We ran DFT-PBEsol on RuO2 (Pa-3) and found that its Ru spin magnetic moment m$_s$ is 0.00 μ_B.
We ran DFT (r2SCAN) on K2NiF4-type SRO214 and found that its Ru spin magnetic moment m$_s$ is 1.09 μ_B.
When B2 RuGa (No. 221) is calculated with DFT (r2SCAN), the Ru spin magnetic moment m$_s$ is 0.00 μ_B.